{"compound": "orthorhombic Al4P2AsSb", "space_group": "No. 38", "system": "(001) biaxial strain, ε∥ = +1.5%, ε⊥ = 0", "method": "N12", "E(ε) − E(0) [meV atom⁻¹]": 5.352, "mean in-plane stress σ∥ (positive = tensile) [GPa]": 2.445}
{"compound": "LaGeS", "space_group": "P4/nmm", "method": "HISS", "near-Fermi-level density of states (DOS, window half-width ≈ 0.2 eV) [states/eV per atom]": 0.311}
{"compound": "ZrWSSe3", "space_group": "P3m1", "method": "rVV10", "near-Fermi-level density of states (DOS, window half-width ≈ 0.2 eV) [states/eV per atom]": 0.348, "G_Hill [GPa]": 20.39, "E_VRH [GPa]": 53.25, "C11 [GPa]": 132.3, "C12 [GPa]": 53.86, "C13 [GPa]": 12.10}
{"compound": "orthorhombic SrPd", "space_group": "No. 63", "method": "r²SCAN+D3(BJ)", "cell volume per atom [A^3/atom]": 26.4}
{"compound": "chalcopyrite ZnSiN2", "method": "TPSS", "hole conductivity effective mass (directional harmonic mean) [m_0]": 1.129}
{"compound": "hexagonal CsScS2", "space_group": "No. 194", "system": "1.5 GPa", "method": "DFT-PBEsol", "remark": "without LO-TO splitting", "highest phonon wavenumber at q = 0 (without LO–TO splitting) [cm^-1]": 366}
{"compound": "RhIn2", "space_group": "Cmc21", "system": "-1.5% uniaxial strain along [001]", "method": "DFT-r2SCAN", "remark": "without LO-TO splitting", "highest phonon wavenumber at q = 0 (without LO–TO splitting) [cm^-1]": 225}
{"compound": "tetragonal VCo3Al2", "space_group": "No. 123", "method": "DFT-r2SCAN", "near-Fermi-level density of states (DOS, window half-width ≈ 0.2 eV) [states/eV per atom]": 0.574, "spin polarisation of the electronic states near the Fermi level [%]": 76.93, "highest spin magnetic moment among all atomic sites [μ_B]": 1.024}